First-principles data

Mg2GaPN4 [Pmn21] (at 600 K) was studied in r²SCAN, where its κ_lat (a axis) equals 20 W m⁻¹ K⁻¹, its lattice thermal conductivity along the b axis equals 14 W m⁻¹ K⁻¹ and its c-axis lattice thermal conductivity equals 21 W m⁻¹ K⁻¹.
Within r²SCAN, Sr2ScAlO5 [Ima2] (at 300 K) is found to have a κ_ph of 2.8 W m⁻¹ K⁻¹, a lattice thermal conductivity κ_l in the absence of isotopic disorder of 2.8 W m⁻¹ K⁻¹, a lattice contribution to the thermal conductivity with 100 nm grains of 2.4 W m⁻¹ K⁻¹, a lattice thermal diffusivity (D_lat) of 1.2 mm²/s, a heat capacity at constant volume (C_v) of 2.36 MJ/(m³ K) and a heat-capacity-weighted anharmonic linewidth (% of frequency) of 3.3.
SnNbMoO6 [P4_2nm] was studied in r2SCAN+U, where its O c-axis RMS displacement at 298 K equals 0.067 Å and its √⟨u_⊥c²⟩ of O at 298 K equals 0.078 Å.
YMoN3 [P2_1/m] (T = 300 K) was studied in r²SCAN, where its κ_lat (a axis) equals 11 W m⁻¹ K⁻¹, its lattice thermal conductivity along the b axis equals 22 W m⁻¹ K⁻¹ and its c-axis lattice thermal conductivity equals 10 W m⁻¹ K⁻¹.